First-principles data

| Compound | Symmetry | Case | Method | Remark | Result |
|---|---|---|---|---|---|
| monoclinic ordered In₀.₆₂₅Al₀.₃₇₅As | Pm, No. 6 | neutral arsenic vacancy defect (site 8 of 8), 32-atom cell | GGA-PBEsol | doubtful | net spin magnetic moment per cell 0.412 μB; largest local spin magnetic moment μ_spin 0.036 μB |
| monoclinic Ga₄AlN₃P₂ | C2, No. 5 | - | PBEsol+D3 | doubtful: it includes the strain energy of another functional's geometry | ΔE_f -0.47 eV atom⁻¹ |
| Sr3AsSb | Pmmn | - | HLE17 | - | electron band mass 0.71 m_e |
| IrBiS | Pca21 | (100) surface, 12.3 Å film | HSE | - | computed E_gap 0.58 eV |